First-principles data

PdBe31O32 [P1, no. 1]; HSE06 hybrid DFT; calculated band gap Eg 2.88 eV
CuCa2LiN2 [P42/mnm, no. 136]; HSE06 hybrid DFT; calculated band gap Eg 2.12 eV